{"formula": "CH2CHCHC/Rh(100) adsorption system", "xc": "rev-vdW-DF2", "remark": "this method missed its lab check", "ΔE_form (ref. CH4(g) and H2(g)) [eV]": 3.04}
{"formula": "Ga_Hf near the a-HfO2/a-InGa3Zn2O8 interface", "case": "0.8 Å into the amorphous HfO2 from interface 2, at a site bonded to 6 O, Fermi level at the VBM of amorphous InGa3Zn2O8, against α-Ga and hcp Hf", "xc": "HISS", "remark": "one site in one model; a hybrid's energy for a metal is a doubtful reference; not checked against measurements", "formation energy, charge state +1 [eV]": 5.04, "formation energy, charge state 0 [eV]": 7.52, "formation energy, charge state -1 [eV]": 8.66}
{"formula": "a Si vacancy near the interface of pseudomorphic Si0.5Ge0.5 on Si(001)", "case": "7.5 Å into the Si from interface 1, at a site bonded to 4 Si, Fermi level at the VBM of Si0.5Ge0.5, against Si", "xc": "r²SCAN", "remark": "one site in one model; not checked against measurements", "formation energy, charge state +2 [eV]": 4.83, "formation energy, charge state +1 [eV]": 4.38, "formation energy, charge state 0 [eV]": 3.99, "formation energy, charge state -1 [eV]": 4.04, "formation energy, charge state -2 [eV]": 4.20}
{"formula": "oxygen vacancy (V_O) in the vicinity of the HfO2/GaN(0001) interface", "case": "a-HfO2/GaN(000-1) N-face, interface 2, 2.1 Å into the a-HfO2, site bonded to 3 Hf, E_F = E_VBM(GaN), O2 molecule reference", "xc": "HISS", "remark": "one site in one model; not checked against measurements", "formation energy, charge state +1 [eV]": 3.64, "formation energy, charge state 0 [eV]": 6.87}
{"formula": "oxygen interstitial close to the amorphous Al2O3/amorphous InGa3Zn2O8 interface", "case": "on the a-InGa3Zn2O8 side, 6.9 Å from interface 2, bonds: 2 O at charge +2, 1 Ga and 2 In at charge -2, Fermi level at the valence band maximum of a-InGa3Zn2O8, chemical potential from O2 molecules", "xc": "HISS", "remark": "one site in one model; includes a wider rearrangement of the stack; the defect moves or rebonds away from this site; its depth differs with its charge; not checked against measurements", "formation energy, charge state -2 [eV]": 5.57}
{"formula": "Ga vacancy near the interface of a HfO2 layer on a GaAs(110) substrate", "case": "3.3 Å into the GaAs from interface 2, the lower (110) face of GaAs against HfO2, at a site bonded to 4 As, Fermi level at the VBM of GaAs, against α-Ga", "xc": "r²SCAN", "remark": "one site in one model; includes a wider rearrangement of the stack; not converged with the cell's size; not checked against measurements", "formation energy, charge state +2 [eV]": 3.50}
{"formula": "interstitial H near SiO2 on polar Al0.25Ga0.75N faces", "case": "1.0 Å into the amorphous SiO2 from interface 1, the metal face, (0001), of Al0.25Ga0.75N against SiO2, bonded to 1 O at charge +1, bonded to 1 Ga at charge -1, Fermi level at the VBM of Al0.25Ga0.75N, against H2 molecules", "xc": "HISS", "remark": "one site in one model; not checked against measurements", "formation energy, charge state +1 [eV]": -3.44, "formation energy, charge state -1 [eV]": 3.05}
{"formula": "CH3CH(CH3)NCHCHNC(CH3)CH3 adsorbed on Ni(111)", "xc": "optB88-vdW//rev-vdW-DF2", "remark": "the same calculation in rev-vdW-DF2 missed its lab check", "formation energy taking CH4(g), NH3(g) and H2(g) as reference states [eV]": 5.89}
{"formula": "Ta((CH3)3CN) adsorbed on Al-terminated Al3Ta(110) precovered with 17.2 Al per nm²", "case": "slab cell with a surface area of 1.4 nm²", "xc": "rev-vdW-DF2", "remark": "this method missed its lab check on clean surfaces; the surface itself rearranges; the layer rearranges into a higher form than its reference, and a lower one may exist; an adsorbed state may be short-lived", "formation energy relative to Ta(s), CH4(g), NH3(g) and H2(g) [eV]": 3.06, "adsorption energy penalty vs. the clean surface (positive = weaker binding) [eV]": 0.05}
{"formula": "SiH3SiHSiH3 adsorbed on Si-terminated PtSi(011) (axes b < a < c) precovered with 3.8 CH3 per nm²", "case": "slab cell with a surface area of 1.58 nm²", "xc": "r2SCAN+rVV10//rev-vdW-DF2", "remark": "the same calculation in rev-vdW-DF2 missed its lab check on clean surfaces", "ΔE_form (ref. SiH4(g) and H2(g)) [eV]": -1.18, "adsorption energy penalty vs. the clean surface (positive = weaker binding) [eV]": 0.10}
{"formula": "OH* on Ir(111) at an acac precoverage of 1.9 nm⁻²", "case": "1.61 nm² cell, acac: acetylacetonate", "xc": "RPBE//rev-vdW-DF2", "remark": "the same calculation in rev-vdW-DF2 missed its lab check on clean surfaces", "ΔE_form (ref. H2O(g) and H2(g)) [eV]": 0.54}
{"formula": "interstitial H in amorphous In-Si oxide (In:Si = 14:1)", "case": "mean over 7 sites with 3 In around the site, Fermi level at the conduction band minimum, against ½H2", "xc": "HSE06", "remark": "a learned potential made the glass; not checked against measurements", "defect formation energy ΔE_f(q = -1) with q = -1 limited to hydride geometries [eV]": 1.72}
{"formula": "nitrogen vacancy (V_N) in the vicinity of the Al2SiO5/GaN(0001) interface", "case": "6.1 Å into the GaN from interface 2, the N face, (000-1), of GaN against Al2SiO5, at a site bonded to 4 Ga, Fermi level at the VBM of GaN, against N2 molecules", "xc": "r²SCAN", "remark": "one site in one model; not checked against measurements", "formation energy, charge state +2 [eV]": 1.34, "formation energy, charge state +1 [eV]": 1.56, "formation energy, charge state 0 [eV]": 4.24, "formation energy, charge state -1 [eV]": 6.87}
{"formula": "O interstitial near the o-Hf0.5Zr0.5O2(100)/a-Al2O3 interface", "case": "4.1 Å into the amorphous Al2O3 from interface 1, bonded to 3 Al at charge 0, bonded to 3 Al at charge -2, Fermi level at the VBM of orthorhombic Hf0.5Zr0.5O2, against O2 molecules", "xc": "HISS", "remark": "one site in one model; not checked against measurements", "formation energy, charge state -2 [eV]": 6.55}
{"formula": "an O vacancy near the interface of amorphous La2O3 on amorphous SiO2", "case": "2.4 Å into the amorphous La2O3 from interface 1, at a site bonded to 3 La, Fermi level at the VBM of amorphous La2O3, against O2 molecules", "xc": "r²SCAN", "remark": "one site in one model; not checked against measurements", "formation energy, charge state +1 [eV]": 2.68, "formation energy, charge state 0 [eV]": 5.86}
{"formula": "C2H5 on CO/Ru(0001) at a precoverage of 9.8 CO/nm²", "case": "slab cell with a surface area of 1.02 nm²", "xc": "rev-vdW-DF2", "remark": "this method missed its lab check on clean surfaces", "ΔE_form (ref. CH4(g) and H2(g)) [eV]": 0.95, "adsorption energy penalty vs. the clean surface (positive = weaker binding) [eV]": 0.21}